Task: estimate the HSE06 ΔSCF on r²SCAN+rVV10 geometries result for a surface Zn atom (bonded to 4 O; 1.6 Å below the adsorbate-free surface's top heavy atom) beside intact adsorbed SiH(NMe2)3 on bare non-crystalline InGaZnO4 (surface coverage 0.86 nm⁻²) (remark: its lab check passed, but had no case like this; one small patch, and a learned potential made the glass; at best metastable, as a reacted form is lower; a bond of the surface opens).
Answer: core-level Zn 2p3/2 binding-energy shift (relative to the substrate's own line) 0.14 eV

Task: estimate the HSE06 ΔSCF on r²SCAN+rVV10 geometries result for a surface Zn atom (bonded to 3 O; 1.5 Å below the adsorbate-free surface's top heavy atom) beside reacted AlMe2Cl (split into C2H6Al (on O) and Cl (on Zn)) on hydroxyl-terminated wurtzite ZnO(0001) with bridging OH at a surface density of 5.6 nm⁻² (surface coverage 0.92 nm⁻²) (remark: its lab check passed, but had no case like this; the slab has an unscreened polarization field; the slab's own field lowers the top's lines by roughly 0.2 eV against the substrate's; other products may be lower).
Answer: core-level Zn 2p3/2 binding-energy shift (relative to the substrate's own line) 0.83 eV